orthorhombic AlMgKF6 (space group No. 74) by r²SCAN → nearest neighbours (Al–F) 1.79 Å, nearest neighbours (Mg–F) 1.95 Å, nearest neighbours (K–F) 2.74 Å
hexagonal Al3MnTi3Ge2 (space group No. 189) by r²SCAN → mean Bader basin volume (Ti) 11.6 Å³, mean Bader basin volume (Mn) 25.8 Å³, mean Bader basin volume (Al) 8.7 Å³, mean Bader basin volume (Ge) 26.3 Å³